Computed values

According to r2SCAN ΔSCF on r2SCAN+rVV10 geometries, a C atom (in C11H20O2; bonded to H and 2 C) of reacted 2,2,6,6-tetramethyl-3,5-heptanedione (enol) (turned into C12H23O2 (with CH3 from the slab, on Si)) on amorphous SiO2 with 4.1 Si-CH3 per nm² (coverage 0.34 per nm²) (remark: its lab check passed, but had no case like this; one small patch, and a learned potential made the glass; other products may be lower) has a core-level C 1s binding energy (from the vacuum level of the adsorbate-free surface, calibrated to one measured line) of 288.46 eV.